DFT-r2SCAN gives an In atom (neighbours O at 2.06, 2.12, 2.15, 2.29, 2.31 and 2.45 Å; nearest metal Zn at 2.93 Å; 3.43 Å from the defect) at interstitial H (charge +1; as a hydroxyl; nearest metals Zn at 2.5 Å, Ga at 2.6 Å, In at 2.6 Å, Zn at 2.9 Å and In at 3.1 Å) in a-InGaZnO<sub>4</sub> cooled at a rate of 270 × 10¹² K/s (remark: such values missed their lab check, which had only other elements; a learned potential made the glass) a quadrupole coupling constant C_Q of ¹¹⁵In of 307 MHz and an asymmetry parameter η of the electric field gradient tensor of 0.86.